DFT results

Formula & Symmetry & Case & Theory & Remark & Result \\
\hline
sphalerite-type ZnS(110) carrying one H2S per surface Zn atom, one in three dissociated to SH and H & - & reaction S-H* + Si2Cl6 → S-Si(SiCl3)Cl2* + HCl (first ligand exchange; SiCl3 = trichlorosilyl), 1.22 nm² cell & transition-state theory on RPBE//r2SCAN+rVV10 & r2SCAN+rVV10 missed its lab check on barriers; the reference surface relaxed to a lower form & log10 of the rate of crossing the barrier in s⁻¹ (from the gas at 1 Torr, per free site, 100 °C) -21.0; log10 of the rate of crossing the barrier in s⁻¹ (from the gas at 1 Torr, per free site, 200 °C) -16.7; log10 of the rate of crossing the barrier in s⁻¹ (from the gas at 1 Torr, per free site, 300 °C) -13.9; log10 of the rate of crossing the barrier in s⁻¹ (from the gas at 1 Torr, per free site, 400 °C) -11.9 \\
wurtzite AlN & No. 186 & Zn-for-Al substitution neighboring H in an interstitial position, charge +1, spin 1/2, about Cs symmetry, nucleus: N with 3 Al at 1.86 to 1.90 Å and 1 Zn at 1.89 Å, 3.35 Å from the atom with the most spin, mean of 2 alike & r2SCAN on HSE06 geometries & - & quadrupole coupling eQVzz/h of ¹⁴N 1.46 MHz; net spin on the atom (in its Voronoi cell) 0.115 electrons \\
bare α-Al2O3(0001) slab & - & band of the C-H stretch of CH3 bonded to Si (the higher in wavenumber of 2 such; one mode per cell) at the reacting site after the step SiMe3Cl → SiMe3* + Cl*, 1.4 nm² cell & r2SCAN+rVV10 & such values missed their lab check in r2SCAN+rVV10; other bonds also changed, which the equation doesn't show; the product may have lower forms & harmonic wavenumber 3029 cm-1; anharmonic wavenumber (Morse estimate) 2903 cm-1; harmonic wavenumber with D in place of H 2214 cm-1 \\
short-circuited Mo(110)/Pca2_1-Hf0.5Zr0.5O2(001)/Mo(110) heterostructure & - & 8 cation planes thick, ordered alloy, bcc Mo strained to fit the film, abrupt single-domain model, polarization counted from cubic fluorite, with 1 O added for each outermost cation at its top interface & TASK on r2SCAN+rVV10 geometries & not checked against measurements & difference between the polarities in the two interfaces' mean electron barrier (polarized up minus down) -0.17 eV \\
Si dangling bond back-bonded to three C atoms near the SiO2/4H-SiC(11-20) interface & - & 0.8 Å into the 4H-SiC from interface 2, total charge -1, reaction: Si-H → H in one of that atom's back bonds & r2SCAN + harmonic transition-state theory & one path at one site in one model; only H's modes are counted; no tunnelling; the same calculation in HSE06 missed its lab check & kinetic isotope effect on the reverse rate, hydrogen over deuterium (at 125 °C) 2.0; kinetic isotope effect on the reverse rate, hydrogen over deuterium (at 400 °C) 1.7 \\
gas-phase conversion of Ga(C2H5)2Cl to Ga(C2H5)Cl2 via protonolysis by HCl with release of C2H6 & - & - & ωB97X-D3(BJ) & - & Ga-Cl distance (new bond in the first product) 2.13 Å; Ga-Cl Mayer bond order (new bond in the first product) 1.12; Hirshfeld charge on the Ga in the first product 0.51 e; H-C distance (new bond in the second product) 1.10 Å; H-C Mayer bond order (new bond in the second product) 0.98 \\
low-density a-InGaZnO4 (ρ = 4.75 g/cm³) & - & O atom (neighbours Ga at 1.80 Å (which has 4 O), Ga at 1.86 Å (4 O), Ga at 2.27 Å (4 O); 2.59 Å from the defect) at an O vacancy (charge 0; the missing O was bonded to 2 In and 1 Ga; nearest metals Ga at 1.4 Å, In at 2.0 Å, In at 2.0 Å, Ga at 3.1 Å and Zn at 3.1 Å), 1 eV broadening, energy scale calibrated to ZnO's measured peak & r2SCAN with a full core hole & not checked against measurements; a learned potential made the glass & peak cross-section of the O K-edge absorption (1st of 2 peaks) 0.93 Mb; peak cross-section of the O K-edge absorption (2nd of 2 peaks) 0.92 Mb \\
zircon-type HfSiO4 & - & Co-for-Hf substitution, charge -3, spin 1, about C2v symmetry, nucleus: Hf with 8 O at 2.00 to 2.36 Å, 3.4 Å from the atom with the most spin, mean of 2 alike & r2SCAN on HSE06 geometries & - & net spin on the atom (in its Voronoi cell) -0.013 electrons \\
a 6-atom Nb cluster on TiN(111), with a full layer of NH in the places of the next N & - & lowest form found, unreacted with the surface & PBEsol & the same calculation in r2SCAN+rVV10 missed its lab check; a larger cell may hold a lower, longer shape; rests on an intact structure that is metastable against reacting with the surface; a cluster reacted with the surface in this method; an idealized termination; the flat form isn't level & binding energy per atom against isolated adatoms (positive if bound) 0.19 eV; energy to detach one atom as an isolated adatom 0.14 eV; energy per atom relative to the bulk metal 1.76 eV; energy to split into adsorbed clusters of 4 and 2 atoms -0.27 eV; energy to split into adsorbed clusters of 3 and 3 atoms -0.60 eV \\
monoclinic ZrO2 & No. 14 & Cl-for-O substitution neighboring a Ta-for-Zr substitution, charge -1, spin 1/2, on the O site with 3 Zr at a mean 2.09 Å, about C1 symmetry, nucleus: Cl with 1 Ta at 2.39 Å, 2 Zr at 2.45 to 2.60 Å and 3 O at 2.62 to 2.73 Å, part of the defect, 2.39 Å from the atom with the most spin & r2SCAN on HSE06 geometries & this charge is never the stable one & net spin on the atom (in its Voronoi cell) 0.028 electrons \\
Sb-doped GaAs (F-43m, 6.25% of As sites substituted, 1.4×10²¹ cm⁻³) & - & periodic array of neutral dopants, at the undoped r2SCAN lattice, no spin-orbit coupling & HSE06 on r2SCAN geometries & not checked against measurements & energy of the conduction valley at L relative to the band edge (undoped host) 0.414 eV; change on doping in the energy of the conduction valley at L relative to the band edge -0.044 eV \\
Si-terminated CoSi2(111)/Si-terminated 3C-SiC(111) coincidence interface with Ru on the Co site & - & one solute atom per 1.10 nm², matched at 9:13 surface cells, rotated by 13.9°, SiC strained by 1.5% and 1.5% & r²SCAN & this method missed its lab check; an idealized interface, with no sites tried inside the SiC & Rice-Wang change in the work of separation per solute atom (negative if embrittling) (solute on the CoSi2 fracture surface) 0.15 eV; change in the work of separation per area (solute on the CoSi2 fracture surface) 0.02 J/m² \\
gadolinium-doped Hf0.5Zr0.5O2 in the polar Pca2_1 phase, Gd on 12.5% of cation sites with compensating V_O on 3.12% of O sites & - & clamped to the polar phase's (001) plane at -2% biaxial strain, in its own lowest orientation, one quasi-random Hf14Zr14Gd4O62 cell & PBEsol & not checked against measurements & energy relative to the polar Pca21 film -23.0 meV per formula unit \\
amorphous In-Zn oxide (In:Zn = 1:5) & - & Zn atom (bonded to 5 O; to 4 O without the defect; 2.70 Å from the defect) at interstitial H (charge -1; as a hydroxyl; nearest metals Zn at 2.4 Å, Zn at 2.4 Å, Zn at 2.7 Å, Zn at 2.7 Å and Zn at 3.0 Å) & r²SCAN & such values missed their lab check; a learned potential made the glass; it may ionize in a larger cell; metals trap two of the electrons, and in HSE06 such forms are almost never as stable as charge +1; includes a lasting rearrangement of the glass; the sign means little, as η is near 1 & quadrupole coupling C_Q of ⁶⁷Zn 20.5 MHz; field-gradient asymmetry η 0.92 \\
Cp2Mg/Ta(110), bare surface & - & coverage 0.81 per nm², intact & r2SCAN+rVV10 & partly dissociated, with a bond stretched by over 18%; at best metastable, as a reacted form is lower in r2SCAN+rVV10 & deformation energy of the surface 0.96 eV; deformation energy of the adsorbate 9.41 eV; interaction energy of the deformed adsorbate and surface -14.56 eV; nonlocal dispersion term of the adsorption energy -1.05 eV \\
amorphous GaZnO_x (Ga/Zn = 1/1) & - & Ga atom (with a share of the trapped electrons; neighbours O at 1.88, 1.91 and 1.92 Å; nearest metal Ga at 2.54 Å; 1.66 Å from the defect) at an O vacancy (charge 0; the missing O was bonded to 2 Ga and 1 Zn; nearest metals Ga at 1.5 Å, Ga at 1.7 Å, Zn at 2.5 Å, Ga at 3.5 Å and Ga at 3.8 Å) & r²SCAN & not checked against measurements; a learned potential made the glass; with the core hole its sign may differ & initial-state Ga 1s binding-energy shift (relative to its element's mean in the defect-free film) 0.44 eV; initial-state Ga 1s binding-energy shift (relative to the same atom without the defect) 0.23 eV \\
anatase TiO2:Dy,Ta (1 Dy and 1 Ta at Ti sites, 16-formula-unit cell) & - & lowest arrangement found, stress-free & r2SCAN+rVV10 & this method missed its lab check; the rutile cell can't hold a distortion that may lower it; these methods wrongly put other TiO2 phases below rutile & energy relative to the rutile phase 8.8 meV per formula unit \\
Ag & Fm-3m & Bi on Ag's site at the 1/2⟨110⟩ edge dislocation, Burgers vector 1/2⟨110⟩, line along ⟨112⟩, glide plane (111), one defect per 9.9 Å of line & PBEsol & the same calculation in r2SCAN missed its lab check & binding energy to the dislocation (positive if they attract) 0.37 eV \\
the transition state of the gas-phase protolysis WF3I3 + HI → WF2I4 + HF & - & singlet path & ωB97X-D3(BJ) & - & magnitude of the imaginary frequency 699 cm-1; total Hirshfeld charge on the first reactant's atoms 0.03 e \\
pristine GaAs(110) & - & surface As atom (bonded to 3 Ga, and to Sn of the adsorbate; 0.4 Å below the adsorbate-free surface's top heavy atom) beside intact adsorbed Sn(NMe2)4, coverage 0.74 per nm² & HSE06 ΔSCF on r2SCAN+rVV10 geometries & its lab check passed, but had no case like this; partly dissociated, with a bond stretched by over 18% & core-level As 3d5/2 binding-energy shift (relative to the substrate's own line) -0.03 eV \\
bare hex-La2O3(0001) & - & ordered monolayer of the sulfonic acid C18H38O3S (R-SO3H → RSO3* + H*, R = octadecyl, H* on a surface anion), 4.99 molecules per nm², 2 per cell & rev-vdW-DF2 & this kind of calculation missed its lab check; such tilts were far too large; includes a rearrangement of the surface & mean tilt of the tails from the surface normal 39 degrees \\
gas-phase abstraction from Zn(C2H5)2 by NH2 to form Zn(CH3CH)(C2H5) and NH3 & - & - & ωB97X-D3(BJ) & - & C-H distance (reacting bond in the first reactant) 1.11 Å; C-H Mayer bond order (reacting bond in the first reactant) 0.94; Hirshfeld charge on the Zn in the first reactant 0.48 e; Hirshfeld charge on the C at the reaction site in the first reactant -0.26 e \\
germanium diffusion along the Σ11 (113)[1-10] symmetric tilt grain boundary in face-centered cubic iridium & - & - & RPBE & the same calculation in r2SCAN missed its lab check & activation energy including any defect formation (along [1-10]) 2.41 eV; activation energy including any defect formation (along [33-2]) 3.20 eV; activation energy in the easiest direction minus the bulk's -0.89 eV; activation energy in the easiest direction minus the bulk's, plus the segregation energy -1.42 eV \\
the reaction [CH3][N]1[SiH2]2[N]([CH3])[C]12[CH3]* → cyclo[C(CH3)N(CH3)SiH2N(CH3)]* on Ni/Si-terminated NiSi(010) (axes b < a < c) & - & - & RPBE//rev-vdW-DF2 & not checked against measurements; a bond is so stretched that an adsorbate may be little more than its pieces & reaction energy (each species adsorbed separately) -0.25 eV \\